First-principles data

According to r²SCAN+SOC, a neutral tin vacancy (V_Sn) in cubic Sn₂Sc₆O (Fm3̄m) (36-site supercell) has a near-Fermi-level density of states (DOS, window half-width ≈ 0.4 eV) of 1.112 states/eV per atom.